Computed values

formula & space group & system & theory & remark & result \\
\hline
clean (100) surface of silicon with buckled dimers in a p(2×2) arrangement & - & one impact of a neutral 50 eV Kr atom, normal incidence, impact line 1.79 Å from a top Si atom and 0.84 Å from another Si atom 1.4 Å below the top, slab at 0 K & PBEsol on r2SCAN geometries & not checked against measurements; a longer run might end differently; not converged with the k-mesh; one trajectory, not a mean & residual energy change ΔE (relaxed slab and departed species at rest minus unperturbed slab and free projectile) 6.82 eV \\
cubic CTa & Fm$\bar{3}$m, #225 & vacancy-mediated migration of rhodium, on the C sublattice, in a pair with one C vacancy & PBEsol on r2SCAN geometries & not checked against measurements & binding energy of the solute–vacancy pair (positive values mean binding) 0.12 eV \\
4H-CSi & P6$_{3}$mc, #186 & potassium replacing carbon (K$_{C}$), 4H structure, defect on C_h with net charge +1 and 2 unpaired electrons & r²SCAN & - & off-centre shift of potassium relative to the lattice site 0.02 Å \\
Mo(110)/w-Al$_{0.67}$Sc$_{0.33}$N(0001)/Mo(110) capacitor in short circuit & - & 8 cation planes thick, ordered alloy with zigzag chains of the rarer cation, at +1% biaxial strain, bcc Mo strained to fit the film, abrupt single-domain model, planes counted from the interface that the polarization points away from & r2SCAN+rVV10 & not checked against measurements & out-of-plane polar offset Δz(cation–anion) at cation plane 1 0.51 Å; out-of-plane polar offset Δz(cation–anion) at cation plane 2 0.48 Å; out-of-plane polar offset Δz(cation–anion) at cation plane 3 0.48 Å; out-of-plane polar offset Δz(cation–anion) at cation plane 4 0.48 Å; out-of-plane polar offset Δz(cation–anion) at cation plane 5 0.48 Å; out-of-plane polar offset Δz(cation–anion) at cation plane 6 0.48 Å \\
LiF & Fm-3m & cleavage on the (111) plane, cut between atomic planes 1.15 Å apart, with Li outermost on one side and F on the other & r²SCAN & may depend on the slab's thickness & maximum local magnetic moment at large rigid separation 0.44 μB \\
the reaction Ru(CH2CHCH2)2(cod)* → Ru(CH2CHCH2)2* + cod* on Ru(0001) precovered with 10.1 H per nm² & - & 1.59 nm² cell, cod: 1,5-cyclooctadiene & RPBE//rev-vdW-DF2 & the search may have missed a lower arrangement of the layer; DFT didn't follow the whole path & TS energy vs. gas-phase reactant 2.61 eV \\
gas-phase TS for protolytic formation of SiBr(CH$_{3}$)$_{3}$ from SiCl(CH$_{3}$)$_{3}$ and HBr with release of HCl & - & reaction path with spin multiplicity 1 & ωB97X-D3(BJ) & - & magnitude of ν$_{imag}$ 312 1/cm; Hirshfeld group charge Q of the atoms originating from the first reactant 0.15 e \\
Ga_Ti in a-TiSi & - & site-averaged & r²SCAN & not checked against measurements; a learned potential made the glass; some hops end in hardly any well; some hops differ from the host atom's; only 2 sites gave a value; sites were chosen for an easy hop of the host's atom & vacancy-assisted diffusion activation energy measured from the Ti self-diffusion value (difference of migration barriers, less the binding to the vacancy) -0.46 eV \\
rutile O$_{2}$Ti & - & pair made of magnesium replacing titanium and a hydrogen interstitial (Mg$_{Ti}$–H$_{i}$), C1-symmetric defect with net charge -1 & r²SCAN & the perfect host has unstable modes in r2SCAN & H–O bond length at the defect 0.975 Å; H···O distance from the defect H atom to the nearest acceptor it points toward 2.092 Å; total spin moment m$_{spin}$ 0 μB \\
zircon-type HfO$_{4}$Si & - & pair made of fluorine replacing oxygen and yttrium replacing hafnium (F$_{O}$–Y$_{Hf}$), charge state 0 & r²SCAN & - & average Bader charge of 2 O atoms 3.3 Å from the defect center -1.48 e; average Bader charge of 3 O atoms 3.5 Å from the defect center -1.49 e \\
amorphous mixed oxide of indium, gallium and zinc in the atomic proportions 1:1:2 & - & Ga atom (bonded to 4 O; 3.99 Å from the defect) at interstitial H (charge -1; as a hydroxyl; nearest metals Zn at 2.4 Å, Zn at 2.4 Å, Zn at 2.5 Å, Zn at 2.8 Å and In at 2.9 Å) & r²SCAN & such values missed their lab check; a learned potential made the glass; it may ionize in a larger cell; metals trap two of the electrons, and in HSE06 such forms are almost never as stable as charge +1; includes a lasting rearrangement of the glass & ⁷¹Ga quadrupole coupling constant (C_Q) -11.4 MHz; quadrupolar asymmetry 0.77 \\
H$_{2}$O$_{2}$-mediated cleavage of the Ti–N bond in aqueous solution (O–O bond preserved, oxidised titanium nitride surface modelled as a TiF$_{3}$-NHTi(OH)$_{3}$ cluster) & - & 3 additional explicit waters, etchant concentration 1 mol/L, via initial coordination of the entering group to the metal & r2SCAN-D4/SMD//B3LYP-D4 & this method missed its lab check; the metal has fewer neighbors than in many solids, so may react far more easily than its film; the metal may hold too few waters; ωB97M-V's barriers on metals are below measured ones; forms with a further bridge, which can be much lower, were left out & Gibbs free energy of activation ΔG‡ at 25 °C for the greatest climb from the reactants or any previously reached minimum 28.9 kJ mol⁻¹; common logarithm of the transition-state theory (TST) rate per bond per second in 1 molar etchant at 25 °C 7.7 \\